r²SCAN run on a-InGaZnO4 (cooling rate 270 K/ps), O atom (bonded to 2 In and 1 Zn; 2.80 Å from the defect) at an O vacancy holding one H (charge -1; as H on metal; the missing O was bonded to 1 In, 1 Ga and 2 Zn; nearest metals Ga at 1.9 Å, Zn at 2.4 Å, Zn at 2.5 Å, In at 2.9 Å and Ga at 3.4 Å) (remark: such values missed their lab check; a learned potential made the glass; it may ionize in a larger cell; metals trap two of the electrons, and in HSE06 such forms are almost never as stable as charge +1) finished: C_Q (e²qQ/h) of ¹⁷O = 5.48 MHz, EFG tensor asymmetry = 0.33